DFT results

dissociative electron attachment to gas-phase ClF yielding F⁻ and Cl; r²SCAN-D4//ωB97X-D3(BJ) (remark: not checked against measurements); thermochemical threshold E_th(0 K): -0.69 eV
TS1 for Ge-O cleavage of GeCl(OH)2-OGeH3 (GeO2 cluster model) by aqueous F⁻, 3 further explicit waters, etchant at 1 mol/L, associative path; at this point: Ge-F forms; ωB97M-V/SMD//B3LYP-D4; Ge-O WBO (bond to leaving group): 0.77; intrinsic atomic orbital (IAO) charge on the Ge center: 1.59 e; leaving O atom charge (IAO): -0.92 e; bond order (Wiberg) of the nascent Ge–F bond: 0.12
fluorinated bixbyite In2O3(111), with 3.4 bridging F per nm², after adsorbing 0.6 HF per nm², 1.78 nm² cell; HSE06//r²SCAN+rVV10; change in vacuum level on surface modification, aligned to the potential in the slab interior: -0.16 eV
CH3NH2* → CH3NH* + H* on the Sc/Si-terminated ScSi(010) surface (lattice constants c < a < b); RPBE//rev-vdW-DF2 (remark: not checked against measurements; the program warned about an electronic state); ΔE_r (each adsorbed species calculated separately): -0.51 eV
adsorbed CF3COOH on Si(111):H with every surface Si site bearing one H, intact molecule, surface coverage 0.87 nm^-2; r²SCAN+rVV10 (remark: not checked against measurements; at best metastable, as a reacted form is lower in r2SCAN+rVV10); adsorption energy E_ads (negative = exothermic): -0.26 eV
chlorine incorporated in place of oxygen in an amorphous InGaZnO4 network quenched at 270 kelvin per picosecond, on a fourfold-coordinated O site with Zn (1.89, 1.95, 2.10 Å) and In (2.17 Å) neighbors in the pristine host; HSE06 (remark: a learned potential made the glass; not checked against measurements; one site in one model; includes a lasting rearrangement of the glass); E_CBM - E(+1/-1): -0.35 eV
Ru(cyclo[C(CH2CH2)CHCHCHCHCH])/Ru(10-15); rev-vdW-DF2 (remark: this method missed its lab check); energy of formation from Ru(s), CH4(g) and H2(g): 5.28 eV
gaseous InO, name: indium monoxide; B2GP-PLYP-D3(BJ)//ωB97X-D3(BJ) (remark: not checked against measurements); VIE: 9.12 eV; adiabatic ionization potential (cation consists of loosely bound fragments): 8.81 eV; EA (vertical): 2.25 eV; EA_adiab: 2.40 eV; VDE of the anion: 2.51 eV
initially bare Cu(111), after adsorbing 27.3 H per nm², removal of one surface atom as Cu(g), 0.66 nm² cell; rev-vdW-DF2//r²SCAN+rVV10 (remark: not checked against measurements; a rebuilt layer, which a real surface needn't reach; an upper bound); E_removal (easiest site found, any ligands from the surface): 4.04 eV
In-Ga-Zn oxide (amorphous, 4:2:3 metal atomic ratio), O atom (bonded to 1 In, 1 Ga and 2 Zn; 3.14 Å from the defect) at an O vacancy (charge 0; the missing O was bonded to 2 In and 2 Ga; nearest metals Ga at 1.5 Å, Ga at 1.9 Å, In at 2.4 Å, In at 2.5 Å and Zn at 3.5 Å); r²SCAN (remark: such values missed their lab check; a learned potential made the glass; it may ionize in a larger cell); ¹⁷O quadrupole coupling C_Q (eQV_zz/h): 4.04 MHz; quadrupolar asymmetry: 0.34
rutile GeO2 in No. 136, vacancy-hydrogen pair (V_Ge–H_i), most stable geometry for each charge state; HSE06 (remark: the supercell may bias an open shell's anisotropy; not checked against measurements); ΔE_f (q = -2, E_F = E_VBM) at a hydrostatic volume change ΔV/V_0 = -1.5%: 138 meV; ΔE_f (q = -2, E_F = E_VBM) at a hydrostatic volume change ΔV/V_0 = +1.5%: -156 meV; change in defect formation energy at -2% biaxial strain in the (001) plane for charge state -2, with the Fermi level at the VBM: 391 meV; change in defect formation energy at +2% biaxial strain in the (001) plane for charge state -2, with the Fermi level at the VBM: -437 meV; formation energy at -1% strain under [100] uniaxial stress relative to the unstrained crystal, charge state -2, energetically most favourable orientation, Fermi level at the valence band maximum: 58 meV; formation energy at +1% strain under [100] uniaxial stress relative to the unstrained crystal, charge state -2, energetically most favourable orientation, Fermi level at the valence band maximum: -58 meV
Sn_5/α-cristobalite SiO2(101) with 4.9 single Si–OH groups per nm², best structure from the search, no reaction with the substrate; PBEsol (remark: the same calculation in r2SCAN+rVV10 missed its lab check; the program warned about an electronic state); E_b/n relative to isolated gas-phase atoms (positive = bound): 2.76 eV
gas-phase reaction SiH4 + HF → SiH3F + H2; transition-state theory on PBE0-D3(BJ) (remark: not checked against measurements; the barrier from the reactants' complex may be much higher); log10(k′/s⁻¹), with k′ the pseudo-first-order rate constant at 100 Pa co-reactant and 200 °C: -9.4; log10(k′/s⁻¹), with k′ the pseudo-first-order rate constant at 100 Pa co-reactant and 300 °C: -7.0; log10(k′/s⁻¹), with k′ the pseudo-first-order rate constant at 100 Pa co-reactant and 400 °C: -5.3
AlN, strontium at the aluminum position (Sr_Al); DD-RSH-CAM; d_min(Sr–N), q = -1: 2.28 Å; magnitude of the Sr displacement from its lattice site for defect charge -1: 0.01 Å
gas-phase reaction Al(CH3)Br2 → AlBr + CH3Br; PBE0-D3(BJ); magnitude of the imaginary vibrational wavenumber at the saddle point: 742 cm⁻¹; Al–Br distance in the transition state, breaking bond: 2.482 Å; Al–C distance in the transition state, breaking bond: 2.678 Å; d(C–Br) at the transition state for the incipient bond: 2.393 Å
CHCCHCCH_ads on molybdenum (321); rev-vdW-DF2 (remark: this method missed its lab check); formation energy relative to CH4(g) and H2(g): 3.71 eV
gas-phase dissociative ionization e⁻ + SiF3(acac) → SiF2(acac) + F⁺ + 2 e⁻, acac: acetylacetonato; r²SCAN-D4//ωB97X-D3(BJ) (remark: not checked against measurements); thermochemical threshold E_th(0 K): 22.52 eV
rhombohedral Nb6Zn7 in No. 166, r²SCAN geometry; LAK + Boltzmann transport with a constant mean free path (remark: not checked against measurements); orbital magnetoresistance with the field perpendicular to the current (three-axis average, field × mean free path = 100 T nm): 4.7 %; orbital magnetoresistance with the field perpendicular to the current (three-axis average, field × mean free path = 1000 T nm): 120 %; longitudinal Lorentz-force magnetoresistance Δρ/ρ_0 (three-axis mean, B × mean free path = 100 T nm): 2.2 %; longitudinal Lorentz-force magnetoresistance Δρ/ρ_0 (three-axis mean, B × mean free path = 1000 T nm): 34 %
gas-phase ion-pair formation e⁻ + Ga(EtCp)Me → GaMe⁺ + EtCp⁻ + e⁻; r²SCAN-D4//ωB97X-D3(BJ) (remark: not checked against measurements); thermochemical threshold E_th(0 K): 7.43 eV
2H-WSe2:Ta (P63/mmc, [Ta] = 6.7×10²⁰ cm⁻³, 4.17% of W sites), bulk layered compound, periodic impurities in the neutral charge state, lattice vectors from r2SCAN+rVV10 before doping, SOC off; TASK on r²SCAN+rVV10 geometries (remark: not checked against measurements); dopant-induced VB edge shift (host-core reference): 0.080 eV; valence-band-edge spectral weight after doping: 96 %; Ta contribution to the valence band maximum: 3.7 %; E_C(doped) − E_C(undoped) with the host cores aligned: 0.033 eV; unfolded weight at the conduction band edge E_c: 97 %; Ta contribution to the conduction band minimum: 0.4 %
gas-phase reaction MoF6 + Si(NH2)(OSiH3)3 → Mo(NH2)F5 + SiF(OSiH3)3, second reactant: a molecular model of an amino group on oxide; surface modeled: silicon oxynitride; transition-state theory with Eckart tunneling on PBE0-D3(BJ)//ωB97X-D3(BJ) (remark: not checked against measurements); log10 rate constant (cm3 molecule-1 s-1, 100 °C, high-P limit): -20.4; log10 rate constant (cm3 molecule-1 s-1, 200 °C, high-P limit): -19.7; log10 rate constant (cm3 molecule-1 s-1, 300 °C, high-P limit): -19.3; log10 rate constant (cm3 molecule-1 s-1, 400 °C, high-P limit): -18.9
gaseous VI2⁺, triplet, cation of: vanadium diiodide; ωB97X-D3(BJ); harmonic frequency 1 of 3 (lowest to highest): 58 cm⁻¹; harmonic frequency 2 of 3 (lowest to highest): 292 cm⁻¹; harmonic frequency 3 of 3 (lowest to highest): 378 cm⁻¹
thermal ALD of RhSi on Si-terminated MnP-type RhSi(011) (axes b < a < c) from Rh(acac)(CO)2, then SiH2I2, doses: 10 Pa for 2 s then 100 Pa for 10 s, with 5 s purges, acac: acetylacetonate; a mean-field microkinetic model on rev-vdW-DF2 (worse than guessing on published processes) (remark: this model missed its lab check; growth from the precursor alone may be false; the precursor already loosens a ligand as it lands; the model has no sink for the precursor's carbon, so any that stays limits growth; some by-products' volatility is assumed; no growth of RhSi, with solid C favoured; that may be false, as this functional puts deposition too far uphill); net Rh GPC at 100 °C: 0.00 atoms/nm²; net Si GPC at 100 °C: 0.00 atoms/nm²
amorphous In-Ga-Zn oxide (In:Ga:Zn = 1:1:2), O atom (bonded to 1 Ga and 2 Zn at 1.80 to 2.03 Å), defect-free, quenched sample 5; HSE06 on r²SCAN geometries (remark: such values missed their lab check; a learned potential made the glass); ¹⁷O quadrupole coupling C_Q (eQV_zz/h): 4.85 MHz
the reaction NH3* + Cl* → NH2* + HCl* on Al-terminated Al3Ti(110); harmonic transition-state theory on RPBE//rev-vdW-DF2 (remark: a lower minimum lies just before the saddle); lg(k_f/s⁻¹) at 200 °C, site-normalised, unit coverages: -1.6; lg(k_f/s⁻¹) at 300 °C, site-normalised, unit coverages: 0.8; lg(k_f/s⁻¹) at 400 °C, site-normalised, unit coverages: 2.4
amorphous In-Ga-O with In:Ga = 1:5, O atom (neighbours Ga at 1.93 Å (which has 6 O), Ga at 1.99 Å (5 O), Ga at 2.16 Å (5 O), Ga at 2.20 Å (3 O); 2.96 Å from the defect) at an O vacancy holding one H (charge -1; as H on metal; the missing O was bonded to 1 In and 3 Ga; nearest metals Ga at 1.5 Å, Ga at 2.1 Å, Ga at 2.1 Å, In at 2.3 Å and In at 3.5 Å); r²SCAN (remark: such values missed their lab check; a learned potential made the glass; metals trap two of the electrons, and in HSE06 such forms are almost never as stable as charge +1); ¹⁷O quadrupole coupling C_Q (eQV_zz/h): -3.31 MHz; quadrupolar asymmetry: 0.22
amorphous HfO2 with 6.7 OH per nm², tricarbonyl(trimethylenemethane)ruthenium adsorbed on a full inhibitor layer of (dimethylamino)trimethylsilane (bound by SiMe3(NMe2) + H* → SiC3H9* + C2H7N; 2.5 per nm²), 1.19 nm² cell, gas at 10 Pa; transition-state theory on ωB97M-V//r²SCAN+rVV10 (remark: not checked against measurements; one patch of a glass that a learned potential made; with estimated vibrations); log₁₀ of the equilibrium fractional surface coverage of the undissociated molecule at 250 °C, reactions excluded: -6.6
β-Si3N4, manganese at the silicon position (Mn_Si), total magnetic moment 3 μB for q = 0 and 4 μB for q = -1; HISS + one-dimensional multiphonon theory with HSE06 coupling (remark: other routes probably dominate; such values missed their lab check badly, and real capture can be far faster); hole capture cross-section σ_p at 300 K via direct multiphonon emission, defect charge q = -1 before capture: 6.2e-15 cm²
W(110) (clean surface), MoCl5 adsorbed on a full inhibitor layer of tris(dimethylamino)(methyl)silane (bound by SiMe(NMe2)3 → SiC5H15N2* + C2H6N*; 1.3 per nm²), less one molecule per cell,, A = 1.48 nm², P = 10 Pa; transition-state theory on rev-vdW-DF2//r²SCAN+rVV10 (remark: not checked against measurements; with estimated vibrations); log₁₀ of the equilibrium fractional surface coverage of the undissociated molecule at 400 °C, reactions excluded: 0.0
In-Ga-Zn oxide (amorphous, 3:1:1 metal atomic ratio), O atom (bonded to 3 In and 1 Ga; 3.94 Å from the defect) at interstitial H (charge -1; as a hydroxyl; nearest metals In at 2.7 Å, In at 2.7 Å, In at 3.0 Å, In at 3.3 Å and In at 3.5 Å); HSE06 on r²SCAN geometries (remark: such values missed their lab check; a learned potential made the glass; it may ionize in a larger cell; metals trap two of the electrons, and in HSE06 such forms are almost never as stable as charge +1); ¹⁷O quadrupole coupling C_Q (eQV_zz/h): -1.78 MHz
amorphous Ga-Zn-O with Ga:Zn = 2:1, Ga atom (bonded to 4 O; to 5 O without the defect; 1.90 Å from the defect) at an O vacancy (charge +2; the missing O was bonded to 1 Ga and 2 Zn; nearest metals Ga at 1.9 Å, Zn at 2.9 Å, Ga at 2.9 Å, Zn at 3.0 Å and Zn at 3.1 Å); HSE06 on r²SCAN geometries (remark: such values missed their lab check; a learned potential made the glass); C_Q(⁷¹Ga): 41.3 MHz
amorphous In-Ga oxide (In:Ga = 1:1), Ga atom (neighbours O at 1.87, 1.87 and 1.89 Å; H at 1.56 Å; nearest metal Ga at 3.18 Å; 1.56 Å from the defect) at interstitial H (charge -1; as H on metal; nearest metals Ga at 1.6 Å, Ga at 2.5 Å, Ga at 2.5 Å, In at 2.9 Å and Ga at 3.2 Å); r²SCAN ΔSCF (remark: not checked against measurements; a learned potential made the glass; usually not the lowest form at this charge; without the cell's charged background, about 0.2 eV higher per unit of positive charge); Ga 2p core-level binding energy shift relative to the Ga average in the defect-free film: -0.23 eV